At the PBEsol ΔSCF on r²SCAN+rVV10 geometries level, a Ru atom (bonded to 5 C, and to 2 Cu of the surface) of intact adsorbed tricarbonyl(1,3-cyclohexadiene)ruthenium on clean Cu(111) surface (areal coverage of 1.14 per square nanometer) (remark: its lab check passed, but had no case like this; partly dissociated, with a bond stretched by over 18%; its calibration, in a metal, may not carry over; at best metastable, as a reacted form is lower; less sure for a transition metal in a compound) shows a BE(Ru 3d5/2) relative to the Fermi edge with single-line experimental calibration of 280.25 eV.

According to r²SCAN ΔSCF on r²SCAN+rVV10 geometries, a Ti atom (bonded to 4 I, and to O of the surface) of intact adsorbed TiI4 on OH/H-terminated Si(100)-(2×1) (one of each per dimer, all OH on the same side of the dimer row) (areal coverage of 0.85 per square nanometer) (remark: not checked against measurements; the surface is metastable, as it has a lower form; less sure, as electrons probably drifted into a level that the hole pulls down; less sure for a transition metal in a compound) has a core-level Ti 2p3/2 binding-energy shift (relative to Ti bonded to 4 I in gaseous titanium tetraiodide) of -2.23 eV and a final-state (screening) part of the Ti 2p3/2 shift (relative to Ti bonded to 4 I in gaseous titanium tetraiodide) of -1.97 eV.

According to LDA on r²SCAN+rVV10 geometries, a free-standing (101) slab of tetragonal (P42/nmc) ZrO2 with 6 cation layers (Miller indices based on a 3.6 × 3.6 × 5.2 Å unit cell, unpassivated, 1 Mg_Zr + 1 V_O per 45 Å² cell, Mg in the surface cation layer) (remark: not checked against measurements) has a Mg solution energy with rocksalt MgO as source and monoclinic ZrO2 as sink of 0.353 eV per Mg and a change in vacuum-level discontinuity on dopant incorporation (surface near the dopants minus remote surface) of -0.24 eV.

At the rev-vdW-DF2 level, the band of the C-H stretch of CH bonded to two C and Mg (5 modes per cell) at the reacting site after the step O-SiMe3* + MgCp2 → O-Mg(C5H5)* + Si(C5H5)Me3 (earlier: SiMe3(NMe2) binds at O-H and loses NMe2 as HNMe2) on hydroxylated α-cristobalite SiO2(101) (single silanols, 4.9 OH/nm²) (A_cell = 1.6 nm²) (remark: the product may have lower forms) shows a mean internuclear distance r of the bonds taking part in the stretch of 1.090 Å.

According to transition-state theory on RPBE with r²SCAN+rVV10's prefactor, Pd/Al(100), single adatom at a close-packed step (remark: the same calculation in r2SCAN+rVV10 missed its lab check on barriers) has a downhill hop rate across the step edge, per path, 25 °C of 9.9e-07 s⁻¹, a downhill hop rate across the step edge, per path, 100 °C of 0.0052 s⁻¹, a downhill hop rate across the step edge, per path, 250 °C of 90 s⁻¹ and a downhill hop rate across the step edge, per path, 400 °C of 20000 s⁻¹.

According to DFT (r2SCAN), substitutional niobium on the hafnium site in a monoclinic HfO2(010) capacitor with two Mo(110) electrodes and 5.6 extra oxygen atoms per square nanometer (monoclinic HfO2 region, 10.5 Å away from the last atomic plane of the electrode at interface 2, bonded to 7×O, 9.4×10¹³ cm⁻²) (remark: one site in one model; not checked against measurements) has a formation energy at the electrode's Fermi level (against bcc Nb and hcp Hf) of 3.47 eV.

According to DD-PBE0 + transition-state theory with r²SCAN prefactors, hydrogen interstitial defect in a-Sn-Zn-O, Sn/Zn = 1/1 (sample #4, 155 atoms) (remark: a learned potential made the glass; the activation energy is too high, to judge by measurements on In-Ga-Zn oxides) has an activation energy of diffusion for the defect in the +1 charge state, 100–400 °C of 1.19 eV and a log10 of the diffusion prefactor in cm²/s (charge +1, 100 to 400 °C) of -1.9.

At the r²SCAN on HSE06 geometries level, Ta at an interstitial site (Ta_{i}) in α-Al2O3 (charge -1, spin 1, about C1 symmetry, nucleus: Ta with 5 O at 2.14 to 2.23 Å and 2 Al at 2.34 Å, part of the defect and with the most spin) (remark: this charge is never the stable one; the ground state is unsure) shows a Voronoi spin population of the atom of 1.214 electrons.

At the rev-vdW-DF2 level, gaseous Fe(C11H23ClGeN2)(CO)4 (C11H23ClGeN2 has SMILES CC(C)[N]1C(C(C)(C)C)=[N+](C(C)C)[Ge-]1[Cl]) (from the crystal with space group Pbca, 8 formula units per primitive cell) shows a magnitude of the molecular dipole of 9.16 D, a mean distance between bonded iron and carbon atoms of 1.774 Å and a mean distance between bonded iron and germanium atoms of 2.284 Å.

At the DFT (r2SCAN) level, an O atom (neighbours Ga at 1.85 Å (which has 4 O), Ga at 1.87 Å (4 O), Zn at 1.89 Å (4 O); 3.71 Å from the defect) at an O vacancy (charge 0; the missing O was bonded to 2 Ga and 1 Zn; nearest metals Zn at 1.5 Å, Ga at 1.8 Å, Ga at 2.1 Å, Zn at 3.1 Å and Zn at 3.3 Å) in amorphous In-Ga-Zn-O (In:Ga:Zn = 1:1:2) (remark: not checked against measurements; a learned potential made the glass; includes a lasting rearrangement of the glass; with the core hole its sign may differ) shows an initial-state oxygen 1s core-electron binding energy minus its mean value in the film without defects of -0.10 eV and an initial-state ΔBE(O 1s) vs. the same atom without the defect of -0.66 eV.

At the DFT (r2SCAN) level, interstitial O paired with Cl substituting for Mo in Mo (No. 229) (108-site supercell, pair distance 2.36 Å, no shared host neighbors, O coordinated to 5 Mo) shows a closest O-Mo contact of 1.99 Å.

According to hybrid DFT (HSE06), the Sc–vacancy complex (Sc_{Si}–V_{C}) in 4H-SiC (hk configuration, C(h) and Si(k) sites, total magnetic moment 1 μ_B for q = 0 and 0 μ_B for q = -1) (remark: the spin is unsure; such values missed their lab check) has an energy released on relaxing charge state 0 from the equilibrium geometry of charge state -1 to its own of 0.44 eV, a Huang–Rhys factor in charge state 0, starting from the geometry of charge state -1 of 8.4, an energy of the effective phonon mode at charge 0, 1D configuration coordinate for the 0/-1 transition of 45 meV, an energy released on relaxing charge state -1 from the equilibrium geometry of charge state 0 to its own of 0.41 eV, a Huang–Rhys factor in charge state -1, starting from the geometry of charge state 0 of 7.7 and an energy of the effective phonon mode at charge -1, 1D configuration coordinate for the 0/-1 transition of 47 meV.

According to r²SCAN with HSE06 band edges, Cd incorporated on the B sublattice (Cd_{B}) in zinc-blende BP (remark: not converged with the cell's size; such peaks were too low in GaN; this method missed its lab check on levels) has a peak photon energy emitted if electron capture by the 0 charge state is radiative of 0.91 eV.

At the CCSD(T)//ωB97X-D3(BJ) level, the oxidative addition reaction Pt(CH2CHCH2)2 + CH4 → PtH(CH2CHCH2)2(CH3) in the gas phase (remark: the same calculation in ωB97M-V missed its lab check on transition metals' reaction enthalpies; a species has a lower, rearranged form) shows a ΔH_rxn at 298 K of 104.5 kJ mol⁻¹.

At the DD-r²SCAN level, Si on In's site next to a vacancy of P in zinc-blende InP (F-43m) (in its lowest form at each charge) shows a lowest eigenvalue of the elastic dipole tensor in charge state 0 (positive for lattice expansion) of -20.5 eV, an intermediate eigenvalue of the elastic dipole tensor in charge state 0 (positive for lattice expansion) of -13.2 eV and a maximum eigenvalue of the elastic dipole tensor Pij for q = 0 (positive = expansive) of -1.6 eV.

At the HSE06 on r²SCAN geometries level, an O atom (bonded to 2 Ga and 1 Zn; 2.73 Å from the defect) at an O vacancy holding one H (charge +1; as H on metal; the missing O was bonded to 2 Ga and 1 Zn; nearest metals Ga at 1.8 Å, Ga at 1.8 Å, Zn at 2.6 Å, Zn at 3.2 Å and Ga at 3.4 Å) in amorphous In-Ga-Zn-O (In:Ga:Zn = 1:3:6) (remark: such values missed their lab check; a learned potential made the glass) shows a ¹⁷O NMR quadrupolar coupling parameter C_Q of 5.12 MHz.

According to r²SCAN+rVV10, the reaction Te-O + H2O → Te-OH + H-O of one molecule with one Te-O bond in a-TeO2 (product of attack on a representative 2.02 Å Te–O bond, attacked Te initially coordinated by 4 O, leaving O by 2 Te at 119° to that bond) (remark: a learned potential made the glass; the attacked bond doesn't fully break) has an atoms-in-molecules (AIM) charge on the Te undergoing attack of 2.36 e, a leaving O Bader charge of -1.28 e, a Bader charge q of the O from the incoming molecule of -1.24 e and a Bader charge of the transferred hydrogen of 0.66 e.

At the DFT (r2SCAN) level, the Li–H complex (Li_{Mg}–H_{i}) in MgO (No. 225) (charge 0, Cs symmetry, atom: the defect's Li, with 1 H and 5 O as neighbours) shows a largest principal self-force constant with all other atoms frozen of 9.83 eV/Å², an intermediate principal value of the onsite force-constant tensor Φii (all other atoms clamped) of 3.77 eV/Å² and an on-site IFC (softest axis, other atoms fixed) of 2.53 eV/Å².

At the transition-state theory on RPBE with r²SCAN+rVV10's prefactor level, an isolated Re adatom on Pt(111) (remark: the same calculation in r2SCAN+rVV10 missed its lab check on barriers; the prefactor is assumed, and may be tenfold off) shows an exchange rate per path with a surface atom at 25 °C of 7.9 s⁻¹, an exchange rate per path with a surface atom at 100 °C of 1900 s⁻¹, an exchange rate per path with a surface atom at 250 °C of 970000 s⁻¹ and an exchange rate per path with a surface atom at 400 °C of 3.1e+07 s⁻¹.

According to r²SCAN+rVV10, Si at an interstitial site (Si_{i}) in GeAsSe (No. 52) has a nearest-neighbour Si–Se distance, charge state -1 of 2.15 Å and a nearest-neighbour Si–Se distance, charge state -2 of 2.16 Å.

At the DFT (r2SCAN) level, Cd-doped AlP (F-43m, 6.25% of Al sites substituted, 1.5×10²¹ cm⁻³) (periodically repeated neutral dopants, lattice constants fixed at the undoped r2SCAN values, no SOC) (remark: not checked against measurements; the mass is rough, as the band is strongly mixed) shows a carrier group velocity at the Fermi surface divided by that of the pristine host band, corrected for the array's zone folding of 0.94.

At the r²SCAN+rVV10//rev-vdW-DF2 level, the reaction N2H4* → 2 NH2* on Ru(0001) precovered with 1.3 dmbd per nm² (1.59 nm² cell, dmbd: 2,3-dimethylbutadiene) (remark: the same calculation in rev-vdW-DF2 missed its lab check on clean surfaces' barriers; any barrier to entering the layer is left out) shows a transition-state energy relative to the gas-phase reactant of -1.15 eV.

According to optB88-vdW//rev-vdW-DF2, the reaction Ir(hfac)(CO)2(g) + CH3CH2I(g) + 3/2 H2(g) → Ir(s) + 2 CF3CHO(g) + C2H2(g) + 2 CO(g) + CH4(g) + HI(g) (hfac: hexafluoroacetylacetonate) (remark: this method missed its lab check, putting depositions too far uphill) has an electronic reaction energy ΔEr of 4.23 eV, a free energy change of the reaction at 200 °C, 1 bar of each gas of 1.12 eV, a free energy change of the reaction at 300 °C, 1 bar of each gas of 0.52 eV and a free energy change of the reaction at 400 °C, 1 bar of each gas of -0.07 eV.

At the BEEF-vdW on rev-vdW-DF2 geometries level, an ordered monolayer of the phosphonic acid C7H9O3P (R-PO(OH)2 → RPO3H* + H*, R = benzyl, H* on a surface anion) on clean (-111) surface of monoclinic HfO2 (remark: not checked against measurements; a small difference, which magnifies errors; at one density or more, a proton has passed between the heads, so the equation gives their average form; at one density or more, protons moved, so the layer isn't quite the equation's product) shows a differential reaction energy per molecule from 2.29 to 4.58 molecules/nm² (negative = favorable) of -1.2 eV.

At the ωB97M-V//ωB97X-D3(BJ) level, the gas-phase dissociation HfF(NMe2)2⁺ → HfF(NMe2) + NMe2⁺ (rearranged) (remark: not checked against measurements) shows a fragmentation energy at 0 K of 3.52 eV.

At the HSE06-D3(BJ)//r²SCAN+rVV10 with a ωB97M-V cluster correction level, the reaction Cl(g) + H* → HCl(g) (abstraction by a radical) at a surface Ge atom on H-covered Ge(001)-2×1 (2.56 nm² cell) (remark: r2SCAN+rVV10 missed its lab check on barriers; no saddle was found; the barrier from the intact adsorbed state is unknown; the path is probably at a poor site) shows an overall energy barrier including desorption (largest rise from any state to a later one) of 0.21 eV.

According to rev-vdW-DF2, AlClI3 surface species on a Ni2Al3(10-11) slab with aluminum termination (remark: this method missed its lab check; an adsorbate has partly split; some starts fell apart, so it may be short-lived) has an E_form using solid Al and HCl, HI and H2 gases as references of -7.18 eV.

At the hybrid DFT (HSE06) level, the Ga–In complex (Ga_{Sn}–In_{Sn}) in rutile SnO2 (No. 136) (ground-state configuration in each charge state) (remark: the supercell may bias an open shell's anisotropy; not checked against measurements) shows a variation in defect formation energy with Fermi level at the top of the valence band, charge state -1, isotropic volume change of -1.5% of 24 meV, a variation in defect formation energy with Fermi level at the top of the valence band, charge state -1, isotropic volume change of +1.5% of -29 meV, a ΔE_form (-2% biaxial strain, (001) plane, q = -1, EF at VBM) of 74 meV, a ΔE_form (+2% biaxial strain, (001) plane, q = -1, EF at VBM) of -97 meV, a formation energy relative to the unstrained crystal at -1% strain under [100] uniaxial stress, charge -1, Fermi energy at the valence band edge of 10 meV and a formation energy relative to the unstrained crystal at +1% strain under [100] uniaxial stress, charge -1, Fermi energy at the valence band edge of -8 meV.

According to harmonic transition-state theory on RPBE//rev-vdW-DF2, the reaction SiHCl3* → SiCl3* + H* on Si-terminated tetragonal WSi2(112) precovered with 14.5 F per nm² (1.24 nm² cell) (remark: the layer has a lower arrangement that the search missed; the surface itself rearranges; counts from the reactant's rearranged layer; may include a further rebuilding of the surface; the barrier may be too low, as DFT didn't follow the whole path; may be too fast, as any rise to the separated fragments isn't counted) has a log10 of the probability of reaction per impinging gas molecule at 300 °C, provided the layer does not block it of -23.3.

At the rev-vdW-DF2 level, the reaction TaBr* → Ta* + Br* on Si-terminated TaSi2(10-12) precovered with 3.9 Cl per nm² (1.53 nm² cell) (remark: this method missed its lab check on clean surfaces' barriers; only an estimate, as no saddle converged) shows a TS energy shift, covered minus clean surface, gas-referenced of 0.59 eV.

At the DFT (r2SCAN) level, the C–Ca complex (C_{N}–Ca_{Al}) in wurtzite AlN (No. 186) (in the q = 0 charge state) shows a mean QTAIM charge q(Al) of 3 atoms 2.3 Å from the centre of the defect of 2.37 e, an atoms-in-molecules (AIM) charge of one nitrogen atom 2.8 Å from the defect's center of -2.31 e, a Bader charge on a single N atom at 2.9 Å from the defect centre, the lower of 2 distinct values there of -2.39 e, a 2-atom average QTAIM charge for the higher-valued of 2 kinds of N site 2.9 Å from the defect centre of -2.29 e, an atoms-in-molecules (AIM) charge of one nitrogen atom 3.2 Å from the defect's center of -2.40 e and a mean QTAIM charge q(Al) of 2 atoms 3.4 Å from the centre of the defect of 2.40 e.

According to LC-ωPBE-D3(BJ)/SMD//B3LYP-D4 with no outer waters, the aqueous conversion of [Cd(C2H4NO2)(OH)(H2O)4] (octahedral, singlet, ligand bound by 1 amine N) to [Cd(C2H4NO2)(OH)(H2O)2] (trigonal bipyramidal, singlet, ligand bound by 1 amine N and 1 carboxyl O) (balanced by liquid water; ligand, in any protonation state: glycinate) (remark: not checked against measurements) has a standard Gibbs energy change at 25 °C of -35.1 kJ mol⁻¹.